Simulation summary

* α-aluminium oxide [R3̄c], substitutional Ca on the Al site complexed with an O monovacancy, charge +2, spin 1/2, about C1 symmetry, nucleus: Al with 6 O at 1.83 to 1.97 Å, 1.89 Å from the atom with the most spin: PBEsol on HSE06 geometries ²⁷Al quadrupolar coupling constant -1.95 MHz, N↑ − N↓ in the atom's Voronoi cell -0.004 electrons
* aluminum nitride (AlN), substitutional S on the N site complexed with an Al monovacancy, charge 0, spin 1, about Cs symmetry, nucleus: Al with 3 N at 1.86 to 1.87 Å and 1 S at 2.25 Å, 3.83 Å from the atom with the most spin, mean of 2 alike: DD-PBE0 on HSE06 geometries ²⁷Al quadrupolar coupling constant 9.20 MHz, N↑ − N↓ in the atom's Voronoi cell 0.010 electrons